formula	space group	system	theory	remark	average DOS within approximately ±0.4 eV of the Fermi level [states/eV per atom]
PbGeCSi	R3m	-	LAK	-	0.066
Mo3CP2	R32	B_C center, substitution level 1/4	DFT-PBE	-	0.415
Mo3NbS8	Pmm2	neutral Nb_Mo center (site 2 of 3), simulation box of 24 atoms	GFN1-xTB (tight binding)	doubtful: it relaxed to a cell whose proportions differ from the given one's by over 8%	0.514
BaPb3	R-3m	-	DFT-PBE	-	0.468
HfTa4C5 (tetratantalum hafnium pentacarbide)	R-3m	-	DFT-r2SCAN	-	0.270
ordered Ba4BiAs0.5P0.5	Amm2	-	r2SCAN+D3(BJ)	-	0.534
GaMo2C MAX phase	-	neutral Mo_Ga center, simulation box of 32 atoms	DFT (LDA)	-	0.635
ordered Sn0.125Si0.375Ge0.5	R3m	As_Ge center (site 2 of 4), 25% As-doped	DFT (LDA)	-	0.245